Calculated properties

DFT (r2SCAN) predicts that La2Cu5Si3 (space group Ibam) has a 3p orbital population per Si atom (occupied states) of 3.3 and a DOS-weighted average of E − E_F over occupied Si 3p states of -2.88 eV.
DFT (r2SCAN) gives Y5Rh2Au2 (space group Cmce) a 4d orbital population per Y atom (occupied states) of 2.0, a DOS-weighted average of E − E_F over occupied Y 4d states of -2.22 eV, a 4d orbital population per Rh atom (occupied states) of 8.5, a DOS-weighted average of E − E_F over occupied Rh 4d states of -2.53 eV, a 5d orbital population per Au atom (occupied states) of 9.6 and a DOS-weighted average of E − E_F over occupied Au 5d states of -5.12 eV.
r²SCAN+U predicts that La2CoCrO6 (space group P21/c) has a 5d orbital population per La atom (occupied states) of 1.1, a band center ε_5d − E_VBM of occupied La states of -3.53 eV, a 4f orbital population per La atom (occupied states) of 0.2, a band center ε_4f − E_VBM of occupied La states of -2.56 eV, a 3d orbital population per Co atom (occupied states) of 7.1 and a band center ε_3d − E_VBM of occupied Co states of -3.29 eV.
DFT (r2SCAN) gives Sc2CoGaSe (space group P4/nmm) a 4p orbital population per Ga atom (occupied states) of 2.7, a DOS-weighted average of E − E_F over occupied Ga 4p states of -2.47 eV, a 4p orbital population per Se atom (occupied states) of 4.8 and a DOS-weighted average of E − E_F over occupied Se 4p states of -4.92 eV.
r²SCAN+rVV10 predicts that K3PuSb2Se6 (space group C2/m) has a 3p orbital population per K atom (occupied states) of 6.0, a band center ε_3p − E_VBM of occupied K states of -14.10 eV, a 6d orbital population per Pu atom (occupied states) of 2.0, a 5f orbital population per Pu atom (occupied states) of 5.3, a band center ε_5f − E_VBM of occupied Pu states of -0.55 eV and a 5s orbital population per Sb atom (occupied states) of 2.0.
r²SCAN+rVV10 gives C10H10CuN6O6 (space group P-1) a 3d orbital population per Cu atom (occupied states) of 9.3, a band center ε_3d − E_VBM of occupied Cu states of -2.23 eV, a 2p orbital population per C atom (occupied states) of 2.6, a band center ε_2p − E_VBM of occupied C states of -5.30 eV, a 2p orbital population per O atom (occupied states) of 4.5 and a band center ε_2p − E_VBM of occupied O states of -3.84 eV.
DFT (r2SCAN) gives PbPt2O4 (space group P-1) a 2p orbital population per O atom (occupied states) of 4.9 and a DOS-weighted average of E − E_F over occupied O 2p states of -4.48 eV.
DFT (r2SCAN) predicts that PtSbSe (space group P213) has a 5d orbital population per Pt atom (occupied states) of 8.9, a DOS-weighted average of E − E_F over occupied Pt 5d states of -4.08 eV, a 5s orbital population per Sb atom (occupied states) of 1.8, a DOS-weighted average of E − E_F over occupied Sb 5s states of -9.91 eV, a 5p orbital population per Sb atom (occupied states) of 2.9 and a DOS-weighted average of E − E_F over occupied Sb 5p states of -4.42 eV.
r²SCAN+rVV10 predicts that Cs5AgBr4 (space group I4/mmm) has a 5p orbital population per Cs atom (occupied states) of 6.0, a band center ε_5p − E_VBM of occupied Cs states of -8.83 eV, a 4d orbital population per Ag atom (occupied states) of 10, a band center ε_4d − E_VBM of occupied Ag states of -3.13 eV, a 4p orbital population per Br atom (occupied states) of 5.8 and a band center ε_4p − E_VBM of occupied Br states of -2.82 eV.
DFT (r2SCAN) gives PbBiO2Cl (space group Cmcm) a 6s orbital population per Pb atom (occupied states) of 1.9, a band center ε_6s − E_VBM of occupied Pb states of -5.36 eV, a 6p orbital population per Pb atom (occupied states) of 1.0, a band center ε_6p − E_VBM of occupied Pb states of -2.74 eV, a 6s orbital population per Bi atom (occupied states) of 1.7 and a band center ε_6s − E_VBM of occupied Bi states of -8.37 eV.
DFT (r2SCAN) predicts that NiPd2Sb4 (space group C2/m) has a 3d orbital population per Ni atom (occupied states) of 8.9, a DOS-weighted average of E − E_F over occupied Ni 3d states of -2.33 eV, a 4d orbital population per Pd atom (occupied states) of 9.3, a DOS-weighted average of E − E_F over occupied Pd 4d states of -3.70 eV, a 5s orbital population per Sb atom (occupied states) of 1.7 and a DOS-weighted average of E − E_F over occupied Sb 5s states of -9.50 eV.
DFT (r2SCAN) gives Y12Ge5S28 (space group P1) a 4d orbital population per Y atom (occupied states) of 1.7, a 4s orbital population per Ge atom (occupied states) of 1.2, a band center ε_4s − E_VBM of occupied Ge states of -9.93 eV, a 4p orbital population per Ge atom (occupied states) of 2.2, a 3p orbital population per S atom (occupied states) of 4.7 and a band center ε_3p − E_VBM of occupied S states of -2.24 eV.